{"compound": "cubic cesium antimonide", "system": "under uniaxial strain of +2.4% in the [110] direction, other dimensions fixed", "method": "GLLB-SC", "remark": "doubtful", "hole effective mass (harmonic mean over directions) [m_e]": 1.013}
{"compound": "CaZn2O3", "space_group": "C2", "method": "DFT-PBE", "remark": "doubtful", "hole effective mass (harmonic mean over directions) [m_e]": 2.518}
{"compound": "Hg6Si2O7", "space_group": "C2/m", "system": "+0.8% uniaxial strain along [100]", "method": "PBE+D3(BJ)", "hole effective mass (harmonic mean over directions) [m_e]": 0.756, "E_strained − E_unstrained [meV atom⁻¹]": 0.474, "longitudinal stress in uniaxial tension (+) or compression (−) [GPa]": 1.144}
{"compound": "calcite-type gallium borate", "system": "uniaxial strain ε = -1% along [1-100]", "method": "DFT (LDA)", "remark": "doubtful", "hole effective mass (harmonic mean over directions) [m_e]": 1.391}
{"compound": "ZnN2H4Se", "space_group": "P21", "system": "on the lattice of ZnN2H4Te", "method": "DFT (LDA)", "remark": "doubtful", "hole effective mass (harmonic mean over directions) [m_e]": 0.527}
{"compound": "BaSrHf2O6", "space_group": "P4/mmm", "system": "-1.2% uniaxial strain along [001]", "method": "rev-vdW-DF2", "remark": "doubtful", "hole effective mass (harmonic mean over directions) [m_e]": 1.152}
{"compound": "ordered Ge1.5Si1.5N4", "space_group": "R-3m", "system": "+1% (0001) biaxial strain", "method": "RPBE", "hole effective mass (harmonic mean over directions) [m_e]": 0.828}
{"compound": "ordered W0.5Mo0.5Se2", "space_group": "P-6m2", "system": "+1.6% (0001) biaxial strain, out-of-plane dimension fixed", "method": "vdW-DF", "hole effective mass (harmonic mean over directions) [m_e]": 0.789}